compound & space group & case & expt. & method & remark & result \\
\hline
As$_8$Ba$_3$Ce$_3$KPa & R-3m & - & - & DFT-r2SCAN & - & theoretical minimum direct band gap 0.71 eV \\
Cl$_4$Cs$_2$O$_2$W & Imm2 & - & - & PBE0 & - & magnetic moment 0.00 Bohr magnetons per atom \\
Cu2NiTiO4 & C2/m & - & Cu2NiTiO4 (CuFeO2 type, R-3m): density 5.48 g/cm³ (X-ray density) & r2SCAN+U & - & volumetric mass density 5.48 g/cm³; decomposition energy (negative if stable) 7 meV atom⁻¹ \\
OsReRu & Ama2 & - & - & DFT-r2SCAN & - & volumetric mass density 18.83 g/cm³; decomposition energy (negative if stable) 11 meV atom⁻¹; E$_{coh}$ per atom 7.40 eV atom⁻¹; D(E$_F$) 0.66 per eV per atom \\
RhSeSi & Pbca & - & - & r2SCAN+rVV10 & - & K$_0$ 143 GPa \\
CdPbS$_4$Si & Pnma & - & - & r2SCAN+rVV10 & - & K$_0$ 37 GPa \\
rhombohedral GaCsSi₇Te₁₂ & R3 & - & - & DFT-HSE06 & - & theoretical energy band gap 2.42 eV \\
BeB2O4 & R-3 & - & - & DFT-HSE06 & - & theoretical minimum direct band gap 9.61 eV \\
CdIn2SnP4 & P-42m & - & - & DFT-HSE06 & - & theoretical energy band gap 1.02 eV \\
potassium lanthanum tungstate & I-4 & - & - & DFT-r2SCAN & - & E$_{form}$ -2.76 eV atom⁻¹ \\
Ir$_4$OsPtSb$_6$Ta$_3$Y$_3$ & Pmm2 & (0 1 0) surface plane & - & DFT-r2SCAN & - & surface energy 1.69 J/m² \\
ZnFeO(PO4) & Cc & (010) surface & - & r2SCAN+U & perhaps lowered by a distortion & surface energy 1.01 J/m² \\
AuBa$_6$Ir & R3 & - & - & isotropic Eliashberg theory in r2SCAN & - & isotropic Eliashberg T$_c$ (r2SCAN) 0.0 K \\
arsenic triselenide & Pnma & - & - & r2SCAN+rVV10 & - & magnetic moment 0.00 Bohr magnetons per atom \\
CuFeLiS$_4$Sn & I-4 & - & - & DFT-r2SCAN & - & largest local moment 3.26 μB; saturation magnetic polarisation J$_s$ 0.00 T; energy of the lowest non-ferromagnetic order relative to the ferromagnetic state -9 meV per magnetic atom \\
calcium magnesium oxide & R-3m & - & - & DFT-r2SCAN & - & average volume per atom 11.5 Å³/atom \\
ZnBeTe2 & P-4m2 & - & - & Boltzmann equation in r2SCAN+rVV10 & - & relative coherence contribution to the lattice thermal conductivity at 300 K (BTE, r2SCAN) 0.19 %; max/min LTC anisotropy at 300 K (DFT-r2SCAN + BTE) 1.20; lowest directional κ$_L$ at 300 K (r2SCAN+vdW) 18.9 W m⁻¹ K⁻¹; ⟨Γ/ω⟩ (phonon BTE, r2SCAN, 300 K) 0.50 %; r2SCAN BTE lattice thermal conductivity at 300 K, averaged over x, y and z 21.38 W m⁻¹ K⁻¹ \\
ordered Sn$_{0.25}$Ge$_{0.25}$Si$_{0.5}$ & I-42d & (1 0 1) surface plane & - & DFT-r2SCAN & - & surface energy 1.20 J/m² \\
As$_2$HfTa & P-6m2 & (21-30) surface plane & - & r2SCAN+rVV10 & - & surface energy 2.04 J/m² \\
As$_2$Ga$_2$GeSe$_2$Si$_2$ & P2$_1$ & - & - & r2SCANh & without LO-TO splitting & highest optical phonon frequency at Γ 421 cm^-1 \\
SnSrTe$_2$ & C2/m & (3 1 -1) surface plane & - & DFT-r2SCAN & - & ionization potential (IP) 4.38 eV \\
Ac$_2$Ge$_2$O$_7$ & P2$_1$/c & - & - & DD-RSH-CAM with spin-orbit coupling & - & theoretical excess of the smallest direct bandgap over the fundamental bandgap at the DD-RSH-CAM level 0.03 eV \\
Cd$_2$CuLa$_5$ & I4/mcm & - & - & DFT-PBEsol & - & volumetric mass density 7.09 g/cm³; decomposition energy (negative if stable) 68 meV atom⁻¹; D(E$_F$) 1.40 per eV per atom \\
Al$_4$BeTe$_7$ & C2 & (2 0 1) surface plane & - & DFT-r2SCAN & - & surface energy 0.38 J/m² \\